formula & symmetry & case & functional & remark & result \\
\hline
amorphous In-Ga-Zn oxide (In:Ga:Zn = 1:1:2) & - & O atom (bonded to 2 Ga and 1 Zn; 3.73 Å from the defect) at interstitial H (charge -1; as H on metal; nearest metals Ga at 1.6 Å, Zn at 2.1 Å, Ga at 2.6 Å, Zn at 2.7 Å and Ga at 3.1 Å) & HSE06 on r2SCAN geometries & such values missed their lab check; a learned potential made the glass; usually not the lowest form at this charge & oxygen-17 quadrupolar coupling C_Q 5.60 MHz \\
(111) surface of silicon with one H atop every top-layer Si atom & - & etch step H(g) → H (on the site's own Si), with the surface's Si-Si (the named bond) parted, which frees SiH2(OH)2 (the first reaction of H• near the Si-Si back bond of (*Si)SiH(OH)2), 1.15 nm² surface cell & RPBE//r2SCAN+rVV10 & r2SCAN+rVV10 missed its lab check on barriers; another bond may react more easily; semilocal DFT tends to lower or remove radicals' barriers & intrinsic barrier from the adsorbed state 0.10 eV; transition state energy with respect to the separated reactants 0.19 eV; overall barrier (largest rise from any state to a later one) 0.19 eV \\
antipolar orthorhombic (Pbca) HfO2 with La on 12.5% of the cation sites and W on 6.25% of the cation sites & - & stress-free, one quasi-random Hf26La4W2O64 cell & DFT-LDA & not checked against measurements & ΔE relative to the polar Pca2_1 phase -3.8 meV per formula unit \\
the second intermediate in the aqueous cleavage of the Si-O bond of Si(OSiH3)2F-OSiH3 (a cluster model of SiO2) by NH2O⁻ & - & 3 further explicit waters, etchant at 1 mol/L, associative path; at this point: adduct & B3LYP-D4/C-PCM & - & r(Si–O_leaving) 1.760 Å \\
clean (110) facet of W & - & pentakis(dimethylamido)tantalum adsorbed on a full inhibitor layer of (dimethylamino)trimethylsilane (bound by SiMe3(NMe2) → SiC5H14N* + ½ H2; 2.0 per nm²), 1.48 nm² surface unit cell, gas-phase pressure of 10 Pa & transition-state theory on r2SCAN+rVV10 & not checked against measurements; with estimated vibrations & base-10 logarithm of the equilibrium fractional coverage of the intact adsorbate at 250 °C, without reactions -10.6 \\
4H-silicon carbide & - & C$_\text{Si}$-H$_\text{i}$ complex, 4H polytype, charge 0, spin 1/2, on the hexagonal site of Si, about Cs symmetry, nucleus: Si with 4 C at 1.88 to 2.00 Å, 3.19 Å from the atom with the most spin & DD-PBE0 on HSE06 geometries & the isotropic part lacks core polarization & ²⁹Si Fermi contact term -82.0 MHz; A$_{dip}$(²⁹Si) (A∥ = A$_{iso}$ + 2A_dip) -6.31 MHz \\
gas-phase ion-pair formation e⁻ + HfCl3(acac) → HfCl2(acac)⁺ + Cl⁻ + e⁻ & - & acac: acetylacetonato & PBE0-D3(BJ)//ωB97X-D3(BJ) & not checked against measurements & thermochemical threshold at 0 K 6.83 eV \\
gas-phase reaction SiF3Br → SiF2Br + F & - & - & PBE0-D3(BJ) & - & ΔH$_{diss}$(298 K) of the bond 635.3 kJ/mol; molar reaction entropy Δ_rS_m at 298 K and 1 bar 156 J/(mol K) \\
gaseous InMe(NHtBu) & - & name: (tert-butylamido)(methyl)indium & ωB97X-D3(BJ) & - & zero point energy (ZPE) 4.720 eV \\
OH-covered wurtzite CoO(0001) (5.7 bridging OH/nm²) as a model for the native oxide on Co & - & reaction O-H* + Ru(dmbd)(CO)3 → O-Ru(CO)3(dmbd·H)* (Ru(dmbd)(CO)3 = tricarbonyl(2,3-dimethylbutadiene)ruthenium), 1.40 nm² surface unit cell, gas-phase pressure of 10 Pa & transition-state theory on optB88-vdW//r2SCAN+rVV10 & r2SCAN+rVV10 missed its lab check on sticking probabilities; a lower path may exist; this method nearly closes the oxide's gap; with estimated vibrations & log10 of the forward rate constant from the adsorbed state (s⁻¹) at 250 °C -2.6 \\
NO-for-Se substitution in a suspended 2H-MoSe$_{2}$ monolayer & - & - & r2SCAN+rVV10 & the same atoms are lower as another defect; such values missed their lab check & (+/0) defect level above the top of the valence band -0.01 eV; (+/0) defect level below the bottom of the conduction band 1.58 eV; (+1/0) charge transition level relative to the vacuum level -5.59 eV; (0/-) defect level above the top of the valence band 0.90 eV; (0/-) defect level below the bottom of the conduction band 0.67 eV; (0/-1) charge transition level relative to the vacuum level -4.68 eV \\
gas-phase reaction WCl5(OMe2) → WCl5 + Me2O & - & - & ωB97M(2)//PBE0-D3(BJ) & this method missed its lab check; spin-orbit coupling is treated only roughly & ΔH$_{diss}$(298 K) of the bond 81.1 kJ/mol \\
(3-aminopropyl)triethoxysilane adsorbed on bare β-Mo2N(001) & - & not dissociated, surface concentration 0.69E14 cm-2 & vdW-DF2 & the same calculation in r2SCAN+rVV10 missed its lab check; the surface is metastable, as it has a lower form & adsorption energy (negative if bound) -2.13 eV \\
monoclinic hafnium oxide & P2$_{1}$/c, no. 14 & Mo$_\text{Hf}$ defect, defect charge +1, electron spin 1/2, point symmetry ~C1 & DD-PBE0 on HSE06 geometries & - & sum of Hf atomic spin populations 0.02 electrons; sum of Mo atomic spin populations 0.82 electrons; sum of O atomic spin populations 0.16 electrons \\
a-SiO$_{2}$ slab with 4.1 surface OH per nm² & - & reaction O-H* + AlMe2(OiPr) → O-AlMe2* + iPrOH (AlMe2(OiPr) = isopropoxodimethylaluminium) at a full inhibitor layer of acetic acid (bound by AcOH + OH* → C2H3O2* + H2O; 3.4 per nm²), 1.45 nm² surface unit cell, gas-phase pressure of 10 Pa & transition-state theory on ωB97M-V//r2SCAN+rVV10 & not checked against measurements; one patch of a glass that a learned potential made; the slab has a lower form; with estimated vibrations & Arrhenius activation energy for reaction from the adsorbed state (250 °C) 0.87 eV; log10 of the forward rate constant from the adsorbed state (s⁻¹) at 250 °C 4.6; log10 of the backward rate constant (s⁻¹) at 250 °C 5.4; E$_{a}$ for desorption of the gaseous product (Arrhenius, 250 °C) 0.47 eV; log10 k$_{des}$ (k$_{des}$ in s⁻¹) for the gaseous product at 250 °C 12.5; log10 of the fraction of impinging molecules that react at 250 °C -2.7 \\
the gas-phase silylation SiF4 + SiH4 → SiH3SiF3 + HF & - & - & transition-state theory with Eckart tunneling on PW6B95-D3(BJ)//ωB97X-D3(BJ) & not checked against measurements & log₁₀ of the second-order rate constant (cm³ molecule⁻¹ s⁻¹) in the infinite-pressure limit at 100 °C -52.1; log₁₀ of the second-order rate constant (cm³ molecule⁻¹ s⁻¹) in the infinite-pressure limit at 200 °C -43.7; log₁₀ of the second-order rate constant (cm³ molecule⁻¹ s⁻¹) in the infinite-pressure limit at 300 °C -38.1; log₁₀ of the second-order rate constant (cm³ molecule⁻¹ s⁻¹) in the infinite-pressure limit at 400 °C -34.2 \\
amorphous InGaZnO4 (cooled at 270 K/ps) & - & Ga atom (bonded to 5 O; 3.22 Å from the defect) at interstitial H (charge -1; as a hydroxyl; nearest metals Ga at 2.4 Å, In at 2.6 Å, In at 2.6 Å, Zn at 3.0 Å and Ga at 3.2 Å) & r2SCAN meta-GGA & such values missed their lab check; a learned potential made the glass; it may ionize in a larger cell; metals trap two of the electrons, and in HSE06 such forms are almost never as stable as charge +1; includes a lasting rearrangement of the glass & ⁷¹Ga NMR quadrupolar coupling parameter C_Q -13.8 MHz; EFG tensor asymmetry 0.81 \\
boron-doped amorphous silica (4 B per 15 Si, Si$_{30}$B$_{8}$O$_{72}$ supercell) & - & one Ar atom, bottleneck of a single cell, ring of 7 Si + 3 B + 10 O, center 2.34 Å from nearest unperturbed host atom, min. contact Ar–B 2.71 Å & rev-vdW-DF2 on r2SCAN+rVV10 geometries & not checked against measurements; the glass is a bond-switching model & activation energy for permeation, from the gas phase to the top of the easiest path through the glass 0.57 eV; bottleneck energy of the easiest diffusion path through the glass, relative to the most stable site 0.86 eV \\
gaseous CoCp(N2) & - & name: (cyclopentadienyl)(dinitrogen)cobalt & ωB97M-V//ωB97X-D3(BJ) & - & ΔE for cation relaxation from the neutral equilibrium structure -0.18 eV \\
the gas-phase ion-pair formation e⁻ + ScMe2(OH) → ScMe(OH)⁺ + CH3⁻ + e⁻ & - & - & CCSD(T)//ωB97X-D3(BJ) & not checked against measurements & thermochemical threshold at 0 K 9.05 eV \\
*OBO → *BO + *O over Ru(0001) & - & - & r2SCAN+rVV10//rev-vdW-DF2 & not checked against measurements & reaction energy E$_{rxn}$, non-interacting separate adsorbates 0.00 eV \\
LiAuSn & P63/mmc & r2SCAN structure & LAK & - & Fermi velocity averaged over the Fermi surface 11.8 ×10⁵ m/s \\
free-standing 2H-WS$_{2}$ monolayer with Pb at the W site & - & - & rev-vdW-DF2 & the same atoms are lower as another defect; such values missed their lab check & (+/0) defect level above the top of the valence band 0.02 eV; (+/0) defect level below the bottom of the conduction band 1.84 eV; (+1/0) charge transition level relative to the vacuum level -5.91 eV; (0/-) defect level above the top of the valence band 0.96 eV; (0/-) defect level below the bottom of the conduction band 0.91 eV; (0/-1) charge transition level relative to the vacuum level -4.97 eV \\
dissociation of gaseous La(NH$_{2}$)$_{3}$⁻ into La(NH$_{2}$)$_{2}$⁻ and NH$_{2}$ & - & - & ωB97M-V//ωB97X-D3(BJ) & not checked against measurements & fragmentation energy at 0 K 3.61 eV \\